Calculated properties

Pt₅Pd₃(110) slab (P4/mmm, no. 123), t_film = 9.8 Å; optB88-vdW; workfunction 5.69 eV